Calculated properties

Formula, Case, Theory, Remark, Log10 of the binding constant at 25 °C
the aqueous equilibrium [Y(H2O)8]³⁺ + C10H12N2O8⁴⁻ ⇌ [Y(C10H12N2O8)(H2O)2]⁻ + 6 H2O, "ligand, in any protonation state: ethylenediaminetetraacetate", ωB97M-V/C-PCM//B3LYP-D4 with no outer waters, the same calculation in ωB97M-V/SMD missed its lab check, 68.6